DFT results

Crystal & System & Functional & Remark & Principal ¹H hyperfine value (smallest in size) [MHz] & Principal ¹H hyperfine value (middle in size) [MHz] & Principal ¹H hyperfine value (largest in size) [MHz] \\
\hline
low quartz (SiO$_{2}$) & C at the Si position next to H in an interstitial position, charge 0, spin 1/2, about C1 symmetry, nucleus: H with 1 O at 0.96 Å, part of the defect, 2.52 Å from the atom with the most spin & HSE & this charge is never the stable one & -2.35 & -3.32 & 5.21 \\
theta-Al$_{2}$O$_{3}$ & H in an interstitial position, charge 0, spin 1/2, about Cs symmetry, nucleus: H with 1 O at 1.52 Å, part of the defect and with the most spin & HSE & this charge is never the stable one & 935 & 949 & 966 \\